DFT results

r2SCAN-L gives Mo3Ta4W [C2/m, No. 12] a density of states within about 0.4 eV of the Fermi level of 0.810 states/eV per atom.
r2SCAN meta-GGA predicts that NiPt3Si8 [Pm-3m] has a density of states within about 0.4 eV of the Fermi level of 0.260 states/eV per atom.
GGA-PBEsol gives InN2Y3 [P63/mmc, No. 194] (at 12 gigapascals) a density of states within about 0.4 eV of the Fermi level of 0.418 states/eV per atom.
r2SCAN meta-GGA gives AlGaIn2Ni12 [I4/mmm, No. 139] (under biaxial strain of -2.4% in the (001) plane) a density of states within about 0.4 eV of the Fermi level of 0.693 states/eV per atom, a spin polarisation near the Fermi level of -47.99 % and a largest spin moment on one atom of 0.406 μB.
r2SCAN meta-GGA gives Y5Nb2O12 [C2/m] (-1% biaxial strain in the (001) plane) a density of states within about 0.4 eV of the Fermi level of 0.077 states/eV per atom, an energy relative to the unstrained cell of 2.792 meV/atom and a mean in-plane stress, positive in tension of -3.123 GPa.
DFT-LDA predicts that CoNiCu3 [Cm] (+5.4% shear strain between [001] and [010]) has a density of states within about 0.4 eV of the Fermi level of 0.745 states/eV per atom, a spin polarisation near the Fermi level of -43.07 % and a largest spin moment on one atom of 1.504 μB.
optB88-vdW gives HfO4W [I41md, No. 109] a density of states within about 0.4 eV of the Fermi level of 0.391 states/eV per atom.
HSE06 hybrid DFT gives InMnRh2 [P4/mmm, No. 123] (parallel spins) a density of states within about 0.4 eV of the Fermi level of 0.212 states/eV per atom, a spin polarisation near the Fermi level of 9.87 % and a largest spin moment on one atom of 4.163 μB.